Simulation summary

gas-phase electron-impact dissociative ionization e + PbOCl → PbO⁺ + Cl + 2e by ωB97M-V//ωB97X-D3(BJ) (remark: not checked against measurements) => thermochemical threshold energy at 0 K 11.02 eV
gas-phase ion-pair formation e⁻ + AlH(OiPr) → Al(OiPr)⁺ + H⁻ + e⁻ by r²SCAN-D4//ωB97X-D3(BJ) (remark: not checked against measurements) => thermochemical threshold energy at 0 K 9.29 eV
gas-phase dissociative electron attachment e⁻ + HfF4(NMe3) → HfF4⁻ + NMe3 by r²SCAN-D4//ωB97X-D3(BJ) (remark: not checked against measurements) => thermochemical threshold energy at 0 K 0.76 eV
gas-phase dissociative electron attachment e⁻ + InMe2(OSiH3) → InMe2 + SiH3O⁻ by CCSD(T)//ωB97X-D3(BJ) (remark: not checked against measurements) => thermochemical threshold energy at 0 K 1.16 eV